First-principles data

Within HSE06, a Cd-on-Ag antisite defect in AgCd2InS4 (silver cadmium indium sulfide) (space group I-42m, tetragonal) is found to have a charge-state transition level (0/+1) referenced to the VBM of 1.74 eV and a charge-state transition level (0/+1) under the CBM of 0.03 eV. Within r2SCAN with HSE06 band edges, a native O interstitial in BaAlNbO5 (barium aluminum niobium oxide) (space group C2/c, monoclinic) (remark: further charges may be stable) is found to have a charge-state transition level (+1/+2) referenced to the VBM of 0.82 eV, a charge-state transition level (+1/+2) under the CBM of 3.66 eV, a charge-state transition level (0/+1) referenced to the VBM of 1.20 eV, a charge-state transition level (0/+1) under the CBM of 3.28 eV, a charge-state transition level (-2/0) referenced to the VBM of 2.73 eV and a charge-state transition level (-2/0) under the CBM of 1.75 eV. A Zn vacancy in ZnInGaO4 (zinc indium gallium oxide) (space group R3m, rhombohedral) was studied in HSE06 (remark: further charges may be stable), where its charge-state transition level (+2/+3) referenced to the VBM equals 0.36 eV, its charge-state transition level (+2/+3) under the CBM equals 2.66 eV, its charge-state transition level (-1/+2) referenced to the VBM equals 1.36 eV, its charge-state transition level (-1/+2) under the CBM equals 1.67 eV, its charge-state transition level (-2/-1) referenced to the VBM equals 1.51 eV and its charge-state transition level (-2/-1) under the CBM equals 1.52 eV. Within HSE06, H vacancy in RbHSO4 (space group Pc) (site 2a at 0.0 0.43 0.3) (remark: further charges may be stable) is found to have a charge-state transition level (-1/0) referenced to the VBM of 1.73 eV and a charge-state transition level (-1/0) under the CBM of 5.64 eV. Within HSE06, Cl on O's site next to Mg on Al's site in α-Al2O3 (space group R-3c) is found to have a charge-state transition level (0/+2) referenced to the VBM of 0.60 eV and a charge-state transition level (0/+2) under the CBM of 7.51 eV. Within r2SCAN with HSE06 band edges, Fe on Ge's site in BaGe4O9 (space group P321) (site 1a at 0 0 0) (remark: further charges may be stable) is found to have a charge-state transition level (0/+1) referenced to the VBM of 1.91 eV, a charge-state transition level (0/+1) under the CBM of 3.29 eV, a charge-state transition level (-1/0) referenced to the VBM of 2.46 eV and a charge-state transition level (-1/0) under the CBM of 2.74 eV. Within r2SCAN, a vacancy–vacancy defect pair (V_{Hf}–V_{O}) in monoclinic HfO2 (space group P21/c, monoclinic) (remark: the host may rearrange around v_Hf–v_O(+2); a lower state of v_Hf–v_O(+2) may be missing; the host may rearrange around v_Hf–v_O(+1)) is found to have a charge-state transition level (+1/+2) referenced to the VBM of -0.03 eV. A Zn-on-Dy antisite defect in Dy2ZnS4 (dysprosium zinc sulfide) (space group Pnma, orthorhombic) (site 4a at 0 0 0) was studied in r2SCAN with HSE06 band edges (remark: 4f levels left out), where its charge-state transition level (0/+3) referenced to the VBM equals 0.56 eV, its charge-state transition level (0/+3) under the CBM equals 2.77 eV, its charge-state transition level (-1/0) referenced to the VBM equals 0.68 eV and its charge-state transition level (-1/0) under the CBM equals 2.64 eV.